DFT results

GeS$_2$ in #137 by DD-r2SCANH => theoretical largest gap near E$_F$ 2.679 eV, theoretical energy of the lowest unoccupied state relative to the highest occupied state 2.679 eV [expt.: GeS2 (amorphous): optical gap 3.07 eV]
Cs4HF3 in Pm-3m, neutral Cs vacancy (next to 6 F), 32-atom cell by LDA => theoretical largest gap near E$_F$ 3.285 eV, theoretical energy of the lowest unoccupied state relative to the highest occupied state 0.000 eV
Al$_4$Ga$_3$P$_7$ in #44, Sn substitutional on Al (site 1 of 2), substitution level 1/8 by HSE06 => theoretical largest gap near E$_F$ 1.925 eV, theoretical energy of the lowest unoccupied state relative to the highest occupied state 0.000 eV
Zn$_2$CdBe$_2$Se$_5$ in #160 by PBEsol => theoretical largest gap near E$_F$ 1.372 eV, theoretical energy of the lowest unoccupied state relative to the highest occupied state 1.372 eV
SrBaGeSe$_4$ in #11, Te substitutional on Se (site 2 of 3), substitution level 1/16 by HSEsol => theoretical largest gap near E$_F$ 2.306 eV, theoretical energy of the lowest unoccupied state relative to the highest occupied state 2.306 eV
Mg2Al2Se3Te2 in P-3m1, neutral Mg-on-Al antisite, 63-atom cell by rVV10 => theoretical largest gap near E$_F$ 1.746 eV, theoretical energy of the lowest unoccupied state relative to the highest occupied state 0.000 eV
In4Al3P3As4 in Cm, Si substituting for Al (site 2 of 3), 1 in 9 by HSE06 (remark: doubtful) => theoretical largest gap near E$_F$ 0.591 eV
Cu2ZnSnS4 in I-4 by LDA (remark: doubtful) => theoretical largest gap near E$_F$ 0.256 eV
InSc$_3$Y$_2$N$_6$ in #6, neutral Sc vacancy (site 1 of 3), 24-atom host supercell by HSE06 (remark: doubtful: the k-mesh, or the interpolation on it, may be too coarse) => theoretical largest gap near E$_F$ 1.043 eV, total magnetization of the cell 3 Bohr magnetons, maximum local spin moment 0.694 Bohr magnetons
BiAgSBr$_2$ in #63, neutral Ag vacancy, 30-atom host supercell by B3LYP (remark: doubtful: the k-mesh, or the interpolation on it, may be too coarse) => theoretical largest gap near E$_F$ 1.205 eV
SrAsH in R3m, neutral O interstitial, 48-atom cell by r2SCANh => theoretical largest gap near E$_F$ 1.519 eV, theoretical energy of the lowest unoccupied state relative to the highest occupied state 1.519 eV
Zn$_2$Sn$_3$MgO$_6$ in #8, neutral Cu in an interstitial position, 24-atom host supercell by r2SCAN+rVV10 (remark: doubtful: a label or description may not fit the structure that was computed) => theoretical largest gap near E$_F$ 1.063 eV, theoretical energy of the lowest unoccupied state relative to the highest occupied state 0.000 eV
SbTeBr in #12, P substitutional on Te, substitution level 1/12 by r2SCAN+D3(BJ) => theoretical largest gap near E$_F$ 0.921 eV, theoretical energy of the lowest unoccupied state relative to the highest occupied state 0.000 eV
TiHf$_3$O$_8$ in #215, F substitutional on O (3-fold site), substitution level 1/16 by TM => theoretical largest gap near E$_F$ 3.650 eV, theoretical energy of the lowest unoccupied state relative to the highest occupied state 0.000 eV
PbPdTh in #216 by LDA (VWN) => theoretical largest gap near E$_F$ 0.248 eV, theoretical energy of the lowest unoccupied state relative to the highest occupied state 0.248 eV
rock-salt MgSe in #225, Nb substitutional on Mg, substitution level 1/16 by evGW0@r2SCAN => theoretical largest gap near E$_F$ 1.734 eV, theoretical energy of the lowest unoccupied state relative to the highest occupied state 1.006 eV [expt.: undoped MgSe (zinc blende, F-43m): band gap 4.05 eV (300 K)]